Simulation summary

- Rb2LiBP2 [#12]: r²SCAN+rVV10 shifted to the HSE06 gap calculated offset of the absorption onset above the band gap 0.14 eV, direct absorption edge (α = 10 μm⁻¹) 2.89 eV, absorption coefficient at 589 nm from direct transitions 0.00 per μm, ideal PCE at 0.5 μm absorber thickness (direct transitions only) 11.1 %